Calculated properties

Task: estimate the PET-OMAD-S (machine-learned potential) result for CaPbSn2Te4 in Imma (Imma order with 46% unlike pairs).
Answer: ΔH$_{f}$ -0.63 eV atom⁻¹

Q: What does OFR2 give for Mo$_{2}$CAs in Pmm2, #25?
A: The ΔH$_{f}$ is -0.04 eV atom⁻¹.

Q: What does SCAN give for ordered In$_{0.5}$Al$_{0.5}$Te in Cm, #8 (remark: doubtful: it includes the strain energy of another functional's geometry)?
A: The ΔH$_{f}$ is -0.40 eV atom⁻¹.

Task: estimate the DFT (PBEsol) result for Nb2Ru5Ir in Pmmm.
Answer: ΔH$_{f}$ -0.23 eV atom⁻¹

Q: What does vdW-DF2 give for Pb$_{5}$ZnSeTe$_{5}$ in P3m1, #156 (remark: doubtful: it includes the strain energy of another functional's geometry)?
A: The ΔH$_{f}$ is -0.37 eV atom⁻¹.

Q: What does hybrid DFT (HSE06) give for Zn$_{3}$InGaSe$_{6}$ in R3, #146?
A: The ΔH$_{f}$ is -0.78 eV atom⁻¹.

Task: estimate the DFT (LDA) result for CrMo$_{2}$O$_{8}$ in P$\bar{3}$m1, #164 (remark: doubtful: it includes the strain energy of another functional's geometry).
Answer: ΔH$_{f}$ -2.16 eV atom⁻¹

Q: What does rSCAN give for SrRu$_{2}$GeAs in Fmm2, #42 (ordered Fmm2 structure) (remark: doubtful: it includes the strain energy of another functional's geometry)?
A: The ΔH$_{f}$ is -0.66 eV atom⁻¹.

Task: estimate the PET-OMat-S (machine-learned potential) result for Hf$_{2}$ZrCrN$_{4}$ in Pmmm, #47.
Answer: ΔH$_{f}$ -1.44 eV atom⁻¹

Task: estimate the DFT (PBEsol) result for Li2SiTe3 in Imm2.
Answer: ΔH$_{f}$ -0.47 eV atom⁻¹

Q: What does RPA@r²SCAN give for NaAlSiS4 in I-4?
A: The ΔH$_{f}$ is -1.27 eV atom⁻¹.

Task: estimate the MS1 result for La2FeO4 in I4/mmm (remark: doubtful: it includes the strain energy of another functional's geometry).
Answer: ΔH$_{f}$ -2.80 eV atom⁻¹